Formula  Space group  Case  Functional  Remark  Result
4H-SiC  -  Hᵢ-Ge_{Si} complex, on the quasi-cubic site of Si, net spin 0 μB at charge +1 and 1 μB at charge 0, in a metastable form at charge +1  HISS  one charge is never the lowest (negative U); from an extrapolated curve; such values missed their lab check  relaxation energy in charge state 0, from the equilibrium geometry of charge state +1 1.66 eV
baddeleyite (ZrO₂)  -  Cl_{O}, on the O site with 3 Zr neighbours at a mean 2.09 Å, net spin 1 μB at charge +2 and 0 μB at charge +1  HISS  one charge is never the lowest (negative U); from an extrapolated curve; such values missed their lab check  relaxation energy in charge state +2, from the equilibrium geometry of charge state +1 1.39 eV; S (q = +2, from the q = +1 geometry) 41
MgO  Fm-3m  Cu on Mg's site, net spin 2 μB at charge +1 and 1 μB at charge 0  HISS  such values missed their lab check  relaxation energy in charge state +1, from the equilibrium geometry of charge state 0 1.22 eV; S (q = +1, from the q = 0 geometry) 18; effective phonon energy ħΩ in charge state +1, along the +1/0 configuration coordinate 62 meV; relaxation energy in charge state 0, from the equilibrium geometry of charge state +1 1.36 eV; S (q = 0, from the q = +1 geometry) 19; effective phonon energy ħΩ in charge state 0, along the +1/0 configuration coordinate 66 meV
ferroelectric orthorhombic HfO₂  -  Sc_{Hf}, net spin 2 μB at charge +1 and 1 μB at charge 0  DFT-HSE06  the same atoms are lower as another defect; from an extrapolated curve; such values missed their lab check  relaxation energy in charge state +1, from the equilibrium geometry of charge state 0 1.03 eV; S (q = +1, from the q = 0 geometry) 32
HfZrO4  Pc  Ta on Hf's site next to interstitial H, net spin 0 μB at charge -2 and 1 μB at charge -3  DFT-r2SCAN  such values missed their lab check  relaxation energy in charge state -2, from the equilibrium geometry of charge state -3 0.71 eV; S (q = -2, from the q = -3 geometry) 17; effective phonon energy ħΩ in charge state -2, along the -2/-3 configuration coordinate 31 meV; effective phonon energy ħΩ in charge state -3, along the -2/-3 configuration coordinate 29 meV
sapphire (Al₂O₃)  -  Wᵢ, net spin 1 μB at charge +5 and 0 μB at charge +4  DFT-HSE06  one charge is never the lowest (negative U); the same atoms are lower as another defect; it has rearranged away from the named sites; a lower electronic state was found; an unsure charge correction; such values missed their lab check  relaxation energy in charge state +5, from the equilibrium geometry of charge state +4 1.92 eV; relaxation energy in charge state +4, from the equilibrium geometry of charge state +5 1.70 eV
low quartz (SiO₂)  -  B_{Si}  r²SCAN with HSE06 band edges + a polaron self-interaction correction  this method missed its lab check on levels  relaxation energy for electron capture in charge state 0 2.43 eV; avg. phonon energy (e⁻ capture at q = 0) 67 meV; lower-bound Huang-Rhys factor for capture of an electron by the defect with charge 0 36.3; classical barrier for nonradiative electron capture in the 0 charge state 0.52 eV
zinc-blende GaAs  F-43m  N on As's site next to interstitial H, net spin 1 μB at charge 0 and 0 μB at charge -1, in a metastable form at charge 0  DD-r²SCAN  from an extrapolated curve; such values missed their lab check  relaxation energy in charge state 0, from the equilibrium geometry of charge state -1 0.81 eV
beta-Si₃N₄  No. 176  Hᵢ-V_{Si} complex, net spin 1 μB at charge 0 and 0 μB at charge -1  DFT-HSE06  from an extrapolated curve; such values missed their lab check  relaxation energy in charge state 0, from the equilibrium geometry of charge state -1 0.80 eV; S (q = 0, from the q = -1 geometry) 10
CuAu-I ordered InGaAs2  P-4m2  Ta on Ga's site, net spin 0 μB at charge +2 and 1 μB at charge +1  DD-r²SCAN  such values missed their lab check  relaxation energy in charge state +2, from the equilibrium geometry of charge state +1 0.12 eV; S (q = +2, from the q = +1 geometry) 5.9; effective phonon energy ħΩ in charge state +2, along the +2/+1 configuration coordinate 20 meV; relaxation energy in charge state +1, from the equilibrium geometry of charge state +2 0.12 eV; S (q = +1, from the q = +2 geometry) 5.8; effective phonon energy ħΩ in charge state +1, along the +2/+1 configuration coordinate 20 meV
hexagonal GaN  -  Li_{Ga}-B_{Ga} complex, net spin 1 μB at charge +1 and 0 μB at charge 0, in a metastable form at charge 0  DD-r²SCAN  the same atoms are lower as another defect; such values missed their lab check  relaxation energy in charge state +1, from the equilibrium geometry of charge state 0 1.30 eV; S (q = +1, from the q = 0 geometry) 49; effective phonon energy ħΩ in charge state +1, along the +1/0 configuration coordinate 24 meV; relaxation energy in charge state 0, from the equilibrium geometry of charge state +1 1.17 eV; S (q = 0, from the q = +1 geometry) 37; effective phonon energy ħΩ in charge state 0, along the +1/0 configuration coordinate 29 meV
Si-I  -  Cᵢ-Pt_{Si} complex, net spin 0 μB at charge 0 and 1 μB at charge -1, in a metastable form at charge 0  DFT-r2SCAN  the same atoms are lower as another defect; a lower electronic state was found; such values missed their lab check  relaxation energy in charge state 0, from the equilibrium geometry of charge state -1 0.25 eV; S (q = 0, from the q = -1 geometry) 13; effective phonon energy ħΩ in charge state 0, along the 0/-1 configuration coordinate 20 meV; relaxation energy in charge state -1, from the equilibrium geometry of charge state 0 0.22 eV; S (q = -1, from the q = 0 geometry) 10; effective phonon energy ħΩ in charge state -1, along the 0/-1 configuration coordinate 21 meV
cubic Y2O3  Ia-3  Fe on Y's site, on the Y site with 6 O neighbours at a mean 2.28 Å, net spin 4 μB at charge +1 and 5 μB at charge 0  DD-r²SCAN  such values missed their lab check  relaxation energy in charge state +1, from the equilibrium geometry of charge state 0 0.99 eV; S (q = +1, from the q = 0 geometry) 22; effective phonon energy ħΩ in charge state +1, along the +1/0 configuration coordinate 38 meV; relaxation energy in charge state 0, from the equilibrium geometry of charge state +1 1.31 eV; S (q = 0, from the q = +1 geometry) 31; effective phonon energy ħΩ in charge state 0, along the +1/0 configuration coordinate 38 meV
quartz-type GeO₂  -  V_{O}, net spin 0 μB at charge +2 and 1 μB at charge +1  DFT-HSE06  one charge is never the lowest (negative U); from an extrapolated curve; such values missed their lab check  relaxation energy in charge state +1, from the equilibrium geometry of charge state +2 4.29 eV
β-Ga₂O₃  -  Sr_{Ga}, on the Ga site with 6 O neighbours at a mean 2.00 Å, net spin 2 μB at charge +1 and 1 μB at charge 0, in a metastable form at charge 0  DFT-HSE06  the same atoms are lower as another defect; from an extrapolated curve; such values missed their lab check  relaxation energy in charge state +1, from the equilibrium geometry of charge state 0 1.03 eV; S (q = +1, from the q = 0 geometry) 27
2H-AlN  -  Hᵢ-O_{N} complex, net spin 1 μB at charge +1 and 0 μB at charge 0  DFT-r2SCAN  one charge is never the lowest (negative U); such values missed their lab check  relaxation energy in charge state +1, from the equilibrium geometry of charge state 0 1.05 eV; S (q = +1, from the q = 0 geometry) 16; effective phonon energy ħΩ in charge state +1, along the +1/0 configuration coordinate 59 meV; relaxation energy in charge state 0, from the equilibrium geometry of charge state +1 1.45 eV; S (q = 0, from the q = +1 geometry) 19; effective phonon energy ħΩ in charge state 0, along the +1/0 configuration coordinate 72 meV
HfSiO₄  No. 141  N_{O}, net spin 1 μB at charge +4 and 2 μB at charge +3  DFT-HSE06  it has rearranged away from the named sites; the same atoms are lower as another defect; one charge is never the lowest (negative U); the spin is unsure; from an extrapolated curve; such values missed their lab check  relaxation energy in charge state +4, from the equilibrium geometry of charge state +3 4.09 eV
rutile (TiO₂)  -  Ir_{Ti}, net spin 2 μB at charge +3 and 3 μB at charge +2  HISS  the spin is unsure; depends on the cell's size; such values missed their lab check  relaxation energy in charge state +3, from the equilibrium geometry of charge state +2 0.85 eV; S (q = +3, from the q = +2 geometry) 21; effective phonon energy ħΩ in charge state +3, along the +3/+2 configuration coordinate 32 meV; relaxation energy in charge state +2, from the equilibrium geometry of charge state +3 0.93 eV; S (q = +2, from the q = +3 geometry) 23; effective phonon energy ħΩ in charge state +2, along the +3/+2 configuration coordinate 34 meV